{"compound": "La2Au3AlSn4", "space_group": "P-4m2", "method": "DFT (LDA)", "volume [Å³/atom]": 23.2}